N-doped antipolar Pbca ZrO2 (3.12% of anion sites) with charge-compensating vacancies on 1.56% of the O sites, clamped to the polar phase's (111) plane at 0% biaxial strain, in its own lowest orientation, Zr32O61N2 cell by LDA (remark: not checked against measurements) => short lattice constant of the pseudocubic cell 4.998 Å, length of the middle pseudocubic axis 5.059 Å, length of the longest pseudocubic cell edge 5.206 Å